Simulation summary

Formula	Space group	System	Functional	Remark	Result
Mo₂CrRuN₄	P3m1	P3m1-ordered, unlike-pair fraction 4%	r²SCAN+rVV10	-	calculated band gap 0.00 eV
Mo₂WRu₄Co	C2/m	-	r2SCAN	-	volume 14.0 Å³ per atom
Sc₃Cu₂Hg	P4/mmm	-	PET-OMat-S (machine-learned potential)	-	volume 18.8 Å³ per atom
Ba4GeTeIBr	P2/m	-	r2SCAN	-	volume 42.9 Å³ per atom
MoO₂	Pa3̄	-	LDA	-	calculated band gap 0.00 eV
Pd₆CuAu	P2/m	-	EAM (force field)	-	volume 14.7 Å³ per atom
InScZnO₄	R3m	-2% (0001) biaxial strain	WC	-	hole mass (harmonic mean over directions) 1.749 m_e; energy relative to the unstrained cell 10.40 meV/atom; mean in-plane stress, positive in tension -6.942 GPa
MgSc₂Te₄	Ama2	-	r2SCAN	-	transverse speed of sound in a polycrystal 1.367 km/s; elastic Debye temperature 136.6 K
rutile WO2	P42/mnm	-	SCAN	-	calculated band gap 0.00 eV
W₂Mo₂NbCrC₆	Cm	-3.6% biaxial strain in (001), no Poisson relaxation	HISS	-	calculated band gap 0.00 eV
Co₃RuNi₄Si₄	P1̄	-1% (100) biaxial strain	HSE06	-	calculated band gap 0.00 eV
Pb₂CdBr₆	P3̄1m	-	r²SCAN+rVV10	-	calculated band gap 3.17 eV
NaAgS	Cmme	-	PBEsol+D3(BJ)	doubtful: it includes the strain energy of another functional's geometry	formation energy -0.60 eV per atom
ZrTiN₂	C2	-	r2SCAN	-	formation energy -1.89 eV per atom
BaAl₂ZrO₆	R32	lattice fixed to that of BaAl₂TiO₆	HSE06	-	calculated smallest direct gap 4.541 eV; hole mass (harmonic mean over directions) 0.930 m_e
Ag₄SiGeS₆	P1	-	PET-OMat-S (machine-learned potential)	-	shear modulus (Hill average) 15.59 GPa; Young's modulus (Hill average) 42.40 GPa; Poisson's ratio (Hill average) 0.359; longitudinal speed of sound in a polycrystal 3.974 km/s; transverse speed of sound in a polycrystal 1.862 km/s; elastic Debye temperature 221.7 K
Cs2LiYI6	Fm-3m	+2% uniaxial strain along [110]	PBEsol	-	energy relative to the unstrained cell 1.015 meV/atom; uniaxial stress, positive in tension 0.398 GPa
LiLuTe₂	R3̄m	-	HSE06	-	volume 27.7 Å³ per atom
Ni₂PtAl₃	P3m1	+1% (101̄0) biaxial strain	r2SCAN	-	volume 13.5 Å³ per atom
SrTlO₆Br	P312	-	DD-r²SCANH	-	calculated band gap 3.54 eV
CoRh₃P₄S₄	R3	-	evGW@r²SCAN	-	calculated band gap 2.06 eV
Al4InGaP4As2	Cm	+4.5% uniaxial strain along [001]	PBEsol	-	hole mass (harmonic mean over directions) 0.225 m_e; energy relative to the unstrained cell 14.96 meV/atom; uniaxial stress, positive in tension 4.931 GPa
Os₂Rh₅Cu	I4/mmm	-	PBEsol	-	formation energy 0.18 eV per atom
Ni₂AgSn₂	I4₁/amd	-	PBE	-	lattice constant a 4.649 Å; lattice constant c 17.25 Å